Formula & Symmetry & System & Method & Remark & Result \\
\hline
RaS$_2$ (0 1 0) surface & No. 15 & 7.2 Å film & r²SCAN & - & IP 3.56 eV \\
AgCu$_2$GaS$_4$ (0 1 0) surface & No. 31 & 12.7 Å film & HSE & doubtful: it includes the strain energy of another functional's geometry & surface energy γ 0.43 J/m2 \\
Ta3V2C5 & I4/mmm & - & r²SCAN & - & density of states N(E) averaged over approximately E$_F$ ± 0.2 eV 0.487 states/eV per atom \\
CoNi2 & Immm & neutral Ni vacancy, 27-atom cell & r2SCAN+rVV10 & - & density of states N(E) averaged over approximately E$_F$ ± 0.4 eV 0.908 states/eV per atom; spin polarization near the Fermi level -69.53 %; total spin magnetic moment of the cell 29.5 Bohr magnetons; largest on-site spin moment 2.101 Bohr magnetons \\